compound	system	method	lowest Wiberg bond order from Zn to the ligand's ring N	highest Wiberg bond order from Zn to the ligand's ring N	lowest Zn–OH2 Wiberg bond index	max. WBI(Zn–OH2)
aqueous [Zn(C2H2N3)(C2H3N3)(H2O)4]⁺	octahedral, singlet, ligand bound by 2 ring N, protonated at ring N; ligand, in any protonation state: 1,2,4-triazole	ωB97M-V/SMD//B3LYP-D4 with no outer waters	0.14	0.18	0.09	0.10